According to GGA-PBE, LaLi2In in Fm-3m has a calculated E_gap of 0.00 eV.
According to GGA-PBEsol, Sr2ZrSnO6 in Amm2 has an average electron effective mass of 0.32 m_0.